DFT results

Q: What does SevenNet-0 (machine-learned potential) give for monoclinic LaScTa2O8 (space group Cm) (+1.5% uniaxial deformation along [001])?
A: The energy relative to the unstrained cell is 1.200 meV/atom and the uniaxial stress, positive in tension is 1.828 GPa.

Task: estimate the rigid-ion Morse (force field) result for rhombohedral ScAl3O6 (space group R3).
Answer: elastic constant C44 100.2 GPa, Poisson's ratio (Hill average) 0.305, longitudinal speed of sound in a polycrystal 9.975 km/s, transverse speed of sound in a polycrystal 5.288 km/s and elastic Debye temperature 839.2 K

Task: estimate the PBE result for orthorhombic TaHf2C3 (space group Immm).
Answer: density of states within about 0.2 eV of the Fermi level 0.231 states/eV per atom

Task: estimate the PBE+D3(BJ) result for NbS2 (space group P-3m1).
Answer: lowest optical phonon at the zone centre (negative if imaginary) 233.8 cm⁻¹

Task: estimate the PBE result for tetragonal SrMnSi2 (space group I4/mmm).
Answer: net moment 0.53 μB/atom

Task: estimate the PBE result for tetragonal Ba2BiSbO6 (space group P4/mmm) (remark: doubtful: it includes the strain energy of another functional's geometry).
Answer: energy of formation -1.89 eV/atom

Task: estimate the GW (G₀W₀@PBE) result for hexagonal NaBeSb (space group P63/mmc) (-1.6% isotropic strain within the (0001) plane).
Answer: computed band gap 1.34 eV

Task: estimate the PBE0 result for tetragonal perovskite PbTiO3 (-1% isotropic strain within the (001) plane).
Answer: computed band gap 3.95 eV